[r²SCAN on an unrelaxed geometry taken from a crystal] gaseous Rh(C12H21Si)(C5H11Si)2 (C12H21Si has SMILES Cc1c(C)c([Si](C)(C)C)[c-](C)c1C, C5H11Si has SMILES [CH-]=C[Si](C)(C)C), from the P212121 polymorph, 4 formula units per primitive cell: E(S = 0) − E(S = 1) = 123 kJ mol⁻¹